Calculated properties

thermal ALD of Ir on Ir(211) from Ir(hfac)(CO)2, then NH3 (doses: 10 Pa for 2 s then 100 Pa for 10 s, with 5 s purges, hfac: hexafluoroacetylacetonate) was studied in a mean-field microkinetic model on optB88-vdW//rev-vdW-DF2 (worse than guessing on published processes) (remark: this model missed its lab check; every site acts as a step edge in the model; the precursor already loosens a ligand as it lands; the model has no sink for the precursor's carbon, so any that stays limits growth; no growth of Ir, with solid C favoured; that may be false, as this functional puts deposition too far uphill), where its net Ir growth per cycle (100 °C) equals 0.00 atoms/nm².